Calculated properties

a mean-field microkinetic model on r²SCAN+rVV10//rev-vdW-DF2 (worse than guessing on published processes) gives Ir-on-Ir(111) thermal ALD with Ir(C2H4)2(acac) dosed first, O2 second and NH3 third (doses: 10 Pa for 2 s then 100 Pa for 10 s then 100 Pa for 10 s, with 5 s purges, acac: acetylacetonate) (remark: this model missed its lab check; the model has no sink for the precursor's carbon, so any that stays limits growth; self-limited growth) a net Ir GPC at 300 °C of 1.6 atoms/nm² and a net Ir GPC at 400 °C of 2.1 atoms/nm².

a mean-field microkinetic model on RPBE//rev-vdW-DF2 (worse than guessing on published processes) predicts that thermal ALD of IrSi on Si-terminated IrSi(011) (axes b < a < c) from Ir(Me-amd)(CO)2, then SiH3N(CH3)2 (doses: 10 Pa for 2 s then 100 Pa for 10 s, with 5 s purges, Me-amd: N,N'-dimethylacetamidinate) (remark: this model missed its lab check; growth from the precursor alone may be false; the precursor already loosens a ligand as it lands; the model has no sink for the precursor's carbon, so any that stays limits growth; unlimited, CVD-like growth from an endless supply of gas, with solid C favoured; the cycles swing, perhaps falsely, and their mean is taken) has a net Ir GPC at 300 °C of 3.6 atoms/nm² and a net Si GPC at 300 °C of 4.7 atoms/nm².